Simulation summary

- half-Heusler TiRhSb(110) surface (F-43m, cubic), 4.3 Å thin film: DFT-LDA (remark: doubtful: it includes the strain energy of another functional's geometry) surface energy 1.8 J/m²
- tetragonal HfZr3CN3(110) surface (P4mm, tetragonal), 9.1 Å thin film: PET-OMat-S (machine-learned potential) surface energy 1.2 J/m²
- tetragonal La2AsSe(110) surface (P4/mmm, tetragonal), 9.1 Å thin film: HSE06 hybrid DFT (remark: doubtful: it includes the strain energy of another functional's geometry) surface energy 0.6 J/m²
- Cd5S4Se (R-3m), (11-20) surface, 5.8 Å film: DFT (PBEsol) surface energy 0.8 J/m²